HSE06 run on CuAlSnSe4 (I-4, No. 82), +1% (001) biaxial strain finished: strain perpendicular to the (001) plane = -0.937 %
r²SCAN run on Ti4Te3Se (C2, No. 5), in the Hf4Te3Se lattice (remark: without LO-TO splitting) finished: ω_max(Γ) = 218 cm^-1
HSE06 run on tricalcium tungstate (P2_1/c, No. 14), -1.2% (100) biaxial strain finished: theoretical minimum direct band gap = 4.985 eV, strain energy per atom = 2.900 meV/atom, mean in-plane normal stress in the tension-positive convention = -3.037 GPa
LDA run on cubic antiperovskite K3OI finished: ΔEf = -1.64 eV per atom
r²SCAN run on CuGeAsSe (R3m, No. 160) (remark: without LO-TO splitting) finished: ω_max(Γ) = 287 cm^-1
HSE06 run on SiGe (P-6m2), at 1.5 GPa finished: theoretical minimum direct band gap = 1.221 eV
PBEsol run on Na2Al2STeSe2 (C2, No. 5) finished: CBM effective mass = 0.22 m_0
HSEsol run on RbLiCu2Br4 (I222) finished: CBM effective mass = 0.46 m_0
r²SCAN+D3(BJ)-ATM run on Cd3BeS2Se2 (R3m, No. 160) finished: CBM effective mass = 0.16 m_0
r²SCAN run on Co3Si (P6_3/mmc, No. 194), (10-10) in-plane biaxial strain of +3%, no out-of-plane cell relaxation finished: average nearest-neighbour interatomic distance = 2.458 Å, shortest Co nearest-neighbour distance = 2.457 Å, maximum first-shell Co–neighbour separation r_max = 2.520 Å
HSE06 run on YMnFeAl2C (Pmmm, No. 47) finished: magnetic moment per atom = 0.83 μB per atom
PBEsol+DMFT run on CoRh (Amm2, No. 38), in the FeCo lattice finished: theoretical band-gap energy = 0.00 eV
optB88-vdW run on HfIr2Pt (Cmmm) finished: density of electronic states g(E) within roughly 0.4 eV on either side of the Fermi level = 0.561 states/eV per atom
PBEsol run on thallium arsenic selenide (R3m, No. 160), P = 0.5 GPa finished: theoretical minimum direct band gap = 0.197 eV; vs measured: Tl3AsSe3 (R3m) at ambient pressure: band gap = 1.3 eV
PET-MAD-S 1.6 (machine-learned potential) run on TiZrGe (P4/nmm, No. 129) finished: volume per atom = 18.6 Å^3/atom
MACE-MPA-0 (machine-learned potential) run on Sc2InSb (R-3m) finished: lowest optical phonon frequency at Γ (imaginary shown as negative) = 81.61 cm^-1